the CH$_{2}$C(O)O + O → CHC(O)O + OH reaction with all species adsorbed on Ru(10$\bar{1}$5) was studied in rev-vdW-DF2, where its length of the breaking C-H bond in the transition state equals 1.44 Å, its H–O distance in the transition state, forming bond equals 1.35 Å, its imaginary frequency of the transition state (magnitude, rigid slab) equals 1679 cm^-1, its net Bader charge of the adsorbate at the transition state equals -1.77 e and its change in forward activation energy on including zero-point energy equals -0.19 eV. Within rev-vdW-DF2, C$_{2}$H$_{6}$(ads) → C$_{2}$H$_{5}$(ads) + H(ads) on Al-terminated Al$_{3}$Ta(110) is found to have a length of the breaking C-H bond in the transition state of 1.64 Å, an imaginary frequency of the transition state (magnitude, rigid slab) of 1138 cm^-1, a net Bader charge of the adsorbate at the transition state of -0.98 e and a change in forward activation energy on including zero-point energy of -0.18 eV. Within rev-vdW-DF2, the decomposition step of surface-bound cyclic C(CH$_{3}$)CH$_{2}$CH$_{2}$CH$_{2}$CH to cyclic C(CH$_{3}$)CH$_{2}$CH$_{2}$CHCH plus adsorbed H on Ir(111) is found to have a length of the breaking C-H bond in the transition state of 1.50 Å, an imaginary frequency of the transition state (magnitude, rigid slab) of 691 cm^-1, a net Bader charge of the adsorbate at the transition state of -0.03 e and a change in forward activation energy on including zero-point energy of -0.13 eV. Within rev-vdW-DF2, the reaction Ti(N(CH3)2)2* → Ti(CH3NCH2)(N(CH3)2)* + H* on Al-terminated Al3Ti(110) (remark: the barrier may be too low, as DFT didn't follow the whole path) is found to have a length of the breaking C-H bond in the transition state of 1.57 Å, an imaginary frequency of the transition state (magnitude, rigid slab) of 974 cm^-1, a net Bader charge of the adsorbate at the transition state of -0.85 e and a change in forward activation energy on including zero-point energy of -0.13 eV. Within rev-vdW-DF2, the reaction Ir(cod)* → Ir(cyclo[CH2CH2CHCHCH2CHCHCH])* + H* on Al/Ir-terminated IrAl(110) (cod: 1,5-cyclooctadiene) is found to have a length of the breaking C-H bond in the transition state of 1.72 Å, an imaginary frequency of the transition state (magnitude, rigid slab) of 679 cm^-1, a net Bader charge of the adsorbate at the transition state of -0.67 e and a change in forward activation energy on including zero-point energy of -0.22 eV. Within rev-vdW-DF2, the reaction Rh(CH2CHCHCH2)(Cp)* + O* → Rh(CH2CHCCH2)(Cp)* + OH* on Rh(211) is found to have a length of the breaking C-H bond in the transition state of 1.51 Å, a H–O distance in the transition state, forming bond of 1.13 Å, an imaginary frequency of the transition state (magnitude, rigid slab) of 1028 cm^-1, a net Bader charge of the adsorbate at the transition state of -0.74 e and a change in forward activation energy on including zero-point energy of -0.15 eV. Within rev-vdW-DF2, the reaction chd* → cyclo[CH2CHCHCHCHCH]* + H* on Si-terminated C54-TiSi2(111) (chd: 1,3-cyclohexadiene) is found to have a length of the breaking C-H bond in the transition state of 1.54 Å, an imaginary frequency of the transition state (magnitude, rigid slab) of 850 cm^-1, a net Bader charge of the adsorbate at the transition state of -0.77 e and a change in forward activation energy on including zero-point energy of -0.17 eV. Within rev-vdW-DF2, the reaction Mo((CH3)3CN)2(N(CH3)2)2* → Mo((CH3)3CN)2(CH3NCH2)(N(CH3)2)* + H* on Mo(110) precovered with 3.4 C2H5 per nm² (1.75 nm² cell) (remark: the layer rearranges into a higher form than its reference, and a lower one may exist) is found to have a length of the breaking C-H bond in the transition state of 1.58 Å, an imaginary frequency of the transition state (magnitude, rigid slab) of 926 cm^-1, a net Bader charge of the adsorbate at the transition state of -1.92 e and a change in forward activation energy on including zero-point energy of -0.17 eV.